Calculated properties

Crystal  Space group  Case  Theory  Work function [eV]
ZrNb3  Fm-3m, no. 225  (210)-oriented surface  r²SCAN  3.8